Computed values

DFT (PBE) run on ZrO2 (P42/nmc), (100) surface, 7.2 Å film finished: E_vac − E_CBM = 2.41 eV [experiment: ZrO2 (phase not stated): electron affinity 2.4 eV]
DFT (PBEsol) run on Zr2CN (Pmmm), Vac(C)^{0}, in-plane biaxial strain of +3%, (100) orientation (pseudocubic {110}), 32-atom simulation cell finished: DOS near E_F (about ±0.4 eV) = 0.275 states/eV per atom
AM05 run on Zn4S3O (Pm-3m) (remark: doubtful: the cell and its end members may not have kept one structure) finished: alloy formation enthalpy from the Fm-3m parent compounds ZnO and ZnS = 175.7 meV per atom
HSE06@PBE run on Li2TaNbO6 (R-3) (remark: doubtful: the cells may differ in a second way, such as a distortion that only some of them made, so their differences needn't come from the stated change) finished: calculated band gap = 4.81 eV
hybrid DFT (HSE06) run on Bi2Mg2Ca, (11-20) slab, around 10 angstroms thick, outermost bismuth swapped out for arsenic finished: E_vac − E_CBM = 3.03 eV
DFT (r2SCAN) run on Ta5Zr2C7 (C2/m), Vac(Zr)^{0}, 28-atom host supercell, chemical potentials taken from the elemental phases finished: energy of formation = 5.27 eV
PBE0+D4 run on ordered InTe0.5Se0.25S0.25 (Pm), freestanding sheet, 1-layer-thick film finished: calculated band gap = 2.89 eV
hybrid DFT (HSE06) run on LuYO3 (R32) finished: calculated band gap = 5.96 eV